Computed values

| formula | symmetry | system | functional | remark | result | measured |
|---|---|---|---|---|---|---|
| La2TiCrCo15 intermetallic | R3m, no. 160 | - | DFT (PBE) | - | average volume per atom 13.3 A^3/atom | - |
| TiTa2W3 intermetallic | P2/m, no. 10 | (100)-plane biaxial strain: +2.4% | EAM (force field) | - | average volume per atom 17.3 A^3/atom | - |
| silver aluminum sulfide (AgAl5S8) | F-43m, no. 216 | external pressure of 3 GPa | DFT (PBE) | - | a-axis lattice constant 10.08 Å; density 3.241 g/cm3; mean nearest-neighbour (NN) spacing 2.340 Å; d_min(Al–first shell) 2.329 Å; distance from Al to its farthest first-shell neighbor 2.507 Å; ΔV/V -3.282 % | Ag0.5Al2.5S4 (alloy, spinel, Fd-3m) at ambient pressure: density = 3.26 g/cm³ (X-ray density) |
| indium gallium aluminum oxide (In2GaAlO6) | P-6m2, no. 187 | (0001)-plane biaxial strain: +2.4% | PBE+D3(BJ) | - | total energy per atom referenced to zero strain 11.22 meV per atom; half-trace of the in-plane stress tensor (compression negative) 6.122 GPa | - |
| cesium niobium aluminum carbide (Cs3NbAl2C3) | P-62m, no. 189 | strained +4.5% in shear between [1-100] and [11-20] | DFT (PBE) | - | total energy per atom referenced to zero strain 4.183 meV per atom; shear stress τ 1.439 GPa | - |
| Sc3BN4 | P21/m, no. 11 | - | DFT (PBEsol) | - | calculated electronic band gap 0.43 eV | - |
| NiAs-type CrSe | - | strained +1.8% in shear between [1-100] and [0001] | DFT (PBE) | not the ground state | mean nearest-neighbour (NN) spacing 2.641 Å; d_min(Se–first shell) 2.638 Å; distance from Se to its farthest first-shell neighbor 2.683 Å | - |
| Ge3Si3N8 | Pm, no. 6 | (100)-plane biaxial strain: +1.2% | PBE+D3(BJ) | - | hole effective mass m_h* harmonically averaged over directions 1.144 m_0 | - |
| Sn3STe2 | P-3m1, no. 164 | - | PBE+U | - | average volume per atom 29.9 A^3/atom | - |
| aluminum nitride (AlN) | - | - | GW (G₀W₀@PBE) | - | calculated electronic band gap 5.65 eV | band gap = 6.02 eV (wurtzite, 298 K) |
| NaWOH3 | P-1, no. 2 | - | DFT (PBE) | - | formation enthalpy -0.40 eV atom⁻¹ | - |
| B1 TaC | - | - | DFT (PBE) | - | DOS within ~0.2 eV of E_F 0.323 states/eV per atom; avg. Fermi velocity v_F 9.422 10⁵ m/s | - |
| MnFe2Co | P2/m | -1% biaxial strain in the (001) plane | DFT (LDA) | - | DOS within ~0.2 eV of E_F 1.598 states/eV per atom; spin polarization around the Fermi energy 14.93 %; highest spin magnetic moment among all atomic sites 2.126 Bohr magnetons | - |
| Ga4PAs3 | Amm2, no. 38 | +3% biaxial strain parallel to (001), zero out-of-plane strain | DFT (r2SCAN) | without LO-TO splitting | highest Γ-point phonon frequency 317 1/cm | - |
| HfZrW2Mo2 intermetallic | Imm2, no. 44 | (001)-plane biaxial strain: +1.5% | PET-MAD-S 1.6 (machine-learned potential) | - | average volume per atom 18.5 A^3/atom | - |
| VSi5C6 | P-4m2, no. 115 | uniaxial strain ∥ [001]: +0.75% | AM05 | - | DOS within ~0.4 eV of E_F 0.206 states/eV per atom | - |